Calculated properties

## the reaction Ru(cymene)(chd)* → Ru(cyclo[C(C(CH3)2)CHCHC(CH3)CHCH])(chd)* + H* on Ru(0001) precovered with 10.1 H per nm², 1.59 nm² cell, chd: 1,3-cyclohexadiene, cymene: p-cymene
harmonic transition-state theory on rev-vdW-DF2 results
remark: this method missed its lab check on clean surfaces' barriers; the search may have missed a lower arrangement of the layer; may be too fast, as any rise to the separated fragments isn't counted
log10 of the forward rate coefficient in s⁻¹ at 200 °C: 10.5
log10 of the forward rate coefficient in s⁻¹ at 300 °C: 10.9
log10 of the forward rate coefficient in s⁻¹ at 400 °C: 11.3

## Ca-substituted wurtzite GaN, 12.5% on cation sites, with 4.17% of N sites vacant to compensate, zero stress, single Ga₄₂Ca₆N₄₆ SQS, homogeneous polarization switching via the nonpolar h-BN-like phase
PBEsol results
remark: the same calculation in r2SCAN+rVV10 missed its lab check; real films switch at far lower fields
homogeneous-switching coercive field from the path's steepest slope, forward: 31.6 MV/cm
intrinsic coercive field for backward switching, from the steepest slope of the energy path: 33.3 MV/cm